Simulation summary

* diffusion of the pair of substitutional Ti and a vacancy on Al sites along the (211) twin boundary in θ-CuAl2: RPBE (remark: not checked against measurements) segregation energy from the same defect in bulk CuAl2 (negative if bound) -0.30 eV
* diffusion of the interstitial O along the coincidence interface of Al-terminated θ-CuAl2(001) with Ta-terminated WC-type TaN(0001), 3:15 heterointerface supercell, azimuthal angle 15°, misfit strain of 0.1% and -3.7% accommodated in TaN: DFT (r2SCAN) (remark: this method missed its lab check; an idealized interface) segregation energy from the same defect in bulk CuAl2 (negative if bound) -0.76 eV